First-principles data

According to r2SCAN+rVV10//rev-vdW-DF2, Al(CH3CH(CH2)CH3)I adsorbed on Al/Cu-terminated θ-CuAl2(101) (remark: the same calculation in rev-vdW-DF2 missed its lab check) has a formation energy taking Al(s), CH$_{4}$(g), HI(g) and H$_{2}$(g) as the reference states of 0.50 eV.
According to r²SCAN, an O atom (bonded to 1 In and 2 Ga; 3.40 Å from the defect) at interstitial H (charge +1; as a hydroxyl; nearest metals In at 2.5 Å, In at 2.6 Å, In at 2.7 Å, Ga at 2.8 Å and Ga at 2.8 Å) in indium gallium oxide (amorphous, 1 In per 1 Ga) (remark: not checked against measurements; a learned potential made the glass; includes a lasting rearrangement of the glass; without the cell's charged background, about 0.2 eV higher per unit of positive charge; with the core hole its sign may differ) has a ΔE$_{B}$(O 1s, initial state) with respect to the pristine-film O average of 0.41 eV and an initial-state O 1s core-level shift (CLS) from the same atom's binding energy in the pristine structure of -0.03 eV.
At the rev-vdW-DF2 level, the band of the torsion of OH bonded to Si (mixed with the bend of OH bonded to Ru; the higher in wavenumber of 2 such; one mode per cell) at the reacting site after the step O-Ru(C5H5)(CO)2* + H2O → O-Ru(OH)(CO)2* + CpH (earlier: RuCpEt(CO)2 binds at O-H and loses Et as C2H6) on alpha-cristobalite SiO$_{2}$ (101) surface carrying 4.9 × 10¹⁴ single silanols/cm² (1.6 nm² cell) (remark: not checked against measurements; the product may have lower forms) shows an IR intensity per cell with the field normal to the surface of 13 km/mol.
According to r²SCAN, the Zr$_\text{Mg}$ defect in B1 MgO (net spin 0 μB at charge +2 and 1 μB at charge +1) (remark: the carrier changes its orbital on the way; such barriers missed their lab check, and real ones can be far lower) has a Marcus barrier for electron capture in charge state +2 of 0.02 eV, a ΔE$_{b}$ for hole capture, q = +1 (classical, from potential energy curves along the configuration coordinate) of 1.91 eV and a nonradiative hole capture barrier in the Marcus approximation, charge state +1 before capture of 1.73 eV.
According to r2SCAN on HSE06 geometries, the In$_\text{Zr}$ defect in monoclinic ZrO$_{2}$ (space group P2$_{1}$/c, No. 14) (charge 0, spin 1/2, about C1 symmetry, nucleus: Zr with 7 O at 2.09 to 2.20 Å, 2.09 Å from the atom with the most spin) (remark: a lower, rearranged state exists; the isotropic part lacks core polarization; in a test radical the isotropic part was over 25% off the all-electron value) has an axial hyperfine parameter b of ⁹¹Zr (defined by A∥ = a + 2b) of -0.58 MHz.
According to r²SCAN, an O atom (bonded to 2 In and 2 Zn; 2.53 Å from the defect) at an O vacancy holding one H (charge -1; as H on metal; the missing O was bonded to 3 In and 1 Zn; nearest metals Zn at 1.7 Å, In at 1.9 Å, In at 2.7 Å, Zn at 3.1 Å and In at 3.2 Å) in non-crystalline In–Ga–Zn oxide with [In]:[Ga]:[Zn] = 5:1:6 (remark: such values missed their lab check; a learned potential made the glass; metals trap two of the electrons, and in HSE06 such forms are almost never as stable as charge +1) has a ¹⁷O quadrupolar coupling constant C_Q of 2.28 MHz and an EFG asymmetry parameter η of 0.12.
At the HSE level, a nearest-neighbor Hf$_\text{Al}$–Mg$_\text{Al}$ pair in w-AlN (charge +1, spin 1/2, about Cs symmetry, nucleus: Al with 4 N at 1.87 to 1.91 Å, 1.91 Å from the atom with the most spin, mean of 2 alike) (remark: the isotropic part lacks core polarization) shows a ²⁷Al isotropic hyperfine coupling constant of -26.2 MHz and an axial part b of the aluminum-27 hyperfine interaction (A∥ = A$_{iso}$ + 2b) of 1.04 MHz.
According to r2SCAN ΔSCF on r2SCAN+rVV10 geometries, a C atom (in C2H6N; bonded to 3 H and N; one of 4 alike) of the adsorbed product of the step Ti(NMe2)3* → Ti(NMe2)2* + NMe2* (earlier: Ti(NMe2)4 dissociates at its bond to NMe2) on clean (110) surface of tungsten (coverage 0.88 per nm²) (remark: its lab check passed, but had no case like this; the product may have lower forms) has an E$_{B}$(C 1s) (E$_{F}$ = 0, calibrated to one experimental line) of 285.38 eV.
At the r²SCAN level, an O atom (bonded to 2 In and 2 Zn; 3.63 Å from the defect) at an O vacancy (charge +2; the missing O was bonded to 2 In and 2 Zn; nearest metals Zn at 1.7 Å, In at 2.2 Å, In at 2.3 Å, Zn at 2.9 Å and Zn at 3.2 Å) in indium zinc oxide (amorphous, 1 In per 2 Zn) (remark: not checked against measurements; a learned potential made the glass; without the cell's charged background, about 0.2 eV higher per unit of positive charge; with the core hole its sign may differ) shows a ΔE$_{B}$(O 1s, initial state) with respect to the pristine-film O average of -0.16 eV and an initial-state O 1s core-level shift (CLS) from the same atom's binding energy in the pristine structure of -0.25 eV.
At the r²SCAN level, an In atom (bonded to 6 O at 2.07 to 2.37 Å) in indium gallium oxide (amorphous, 3 In per 1 Ga) (defect-free, quenched sample 7) (remark: such values missed their lab check, which had only other elements; a learned potential made the glass) shows an indium-115 quadrupolar coupling C_Q of -196 MHz and an EFG asymmetry parameter η of 0.43.
At the RPBE on r2SCAN geometries level, the recoil ejection of F from the surface of rearranged form of amorphous Al2O3 with OH, then modified (added HF: 0.9 per nm²) (kick along the outward normal to the F atom, which has 1 F-Al bond to the surface and lies 0.72 Å below the highest atom, 1.11 nm² cell at 0 K) (remark: not checked against measurements; a learned potential made the glass) shows an energy to remove a neutral F atom to infinity without relaxation of 6.86 eV.
According to HISS, B on C's site with added H near the interface of SiO2 on the polar faces of 4H-SiC (6.4 Å into the 4H-SiC from interface 1, the Si face, (0001), of 4H-SiC against SiO2) (remark: one site in one model; not checked against measurements) has an energy gain on capture of a free H atom (positive if bound) without change of the charge state 0 of 2.78 eV, an energy gain on capture of a free H atom (positive if bound) without change of the charge state -1 of -0.37 eV, a H binding energy E$_{b}$ (vs. free atom, positive = bound, E$_{F}$ at the 4H-SiC VBM) of 2.60 eV and a hydrogen binding energy referenced to the isolated atom (Fermi energy at the center of the 4H-SiC bandgap, positive if favorable) of 1.78 eV.